an extra La atom in hydrogenated amorphous silicon carbonitride (SiCN:H) with 21% H, charge +2, mean over cells' lowest sites by r²SCAN (remark: this method missed its lab check; the glass is a bond-switching model; the guest binds to a flaw of the glass in some cells; charge or spin leaves the guest in some cells) => distance from La to its nearest neighbor 2.29 Å